Compound  Space group  Case  Functional  Remark  Workfunction [eV]
V2MoAu  P4/mmm  (110) surface, 11.0 Å film  HISS  -  4.51
V3Ru  Cmcm, orthorhombic  (001) surface plane, film 6.3 angstroms in thickness  r2SCAN  -  4.75
WPd4  R-3m  (10-11) surface, 9.5 Å film  PBEsol  -  4.84
Co4Pd  R-3m, rhombohedral  (11-20) surface plane, film 6.3 angstroms in thickness  PBEsol  -  4.62
Cs2ZnSi  Cmcm  (010) surface, 19.4 Å film  r2SCAN  -  2.01
NbRuP  Pnma, orthorhombic  (001) surface plane, film 7.1 angstroms in thickness  PBEsol  -  4.19
Nb4C2SiGe  P-6m2  (11-20) surface, 8.0 Å film  HISS  -  4.00
NbPd2  I4/mmm  (100) surface, 10.0 Å film  r2SCAN+D3(BJ)  -  4.32
Zr2ZnN  Cmcm  (001) surface, 8.8 Å film  HISS  -  3.47
LaPdSb2  -  (100) film, about 9 Å thick, with Bi for the outermost Sb  optPBE-vdW  -  3.87
TiPdNiAu  I-4m2, tetragonal  (100) surface plane, film 5.8 angstroms in thickness  PBEsol  -  4.54
Pd2SnSe3  P-3m1, trigonal  (0001) surface plane, film 15.0 angstroms in thickness  PBEsol  -  4.64
TiAgIn  -  (11-20)-oriented film, t ≈ 9 Å, outermost Ag atoms replaced with Au  PBEsol  -  4.59
PdCuBr6  C2/m, monoclinic  isolated sheet, 1 ML  LDA  doubtful  6.18
Y3Fe4Ga4  I-43m, cubic  (001) surface plane, film 3.6 angstroms in thickness  HSE12  -  4.69
Ti3CuZn2  P4/mmm, tetragonal  (110) surface plane, film 5.9 angstroms in thickness  r2SCAN+D3(BJ)  -  3.91
Nb2Ti3C5  C2/m, monoclinic  (100) surface plane, film 13.3 angstroms in thickness  PBEsol  -  3.87
rock-salt GaTe  Fm-3m, cubic  (001) surface plane, film 8.7 angstroms in thickness  HSE06  doubtful  4.84
Au2Al  Cmc21, orthorhombic  (010) surface plane, film 13.3 angstroms in thickness  r2SCAN  -  4.74
LaPb  I41/amd, tetragonal  (001) surface plane, film 16.6 angstroms in thickness  r2SCAN  -  2.90
Nb4Ru5Ir  P-1, triclinic  (100) surface plane, film 8.9 angstroms in thickness  PBEsol  -  4.28
TmH3  P63/mmc, hexagonal  (0001) surface plane, film 12.8 angstroms in thickness  PBEsol  doubtful: the run may have ended in a false, metastable or unconverged electronic or spin state  5.25
Mg6MnGa2  P-62m  (10-10) surface, 6.9 Å film  MS1  not the ground state  3.82
HfPd4Au4  I4/mmm, tetragonal  (001) surface plane, film 7.8 angstroms in thickness  BEEF-vdW  -  4.83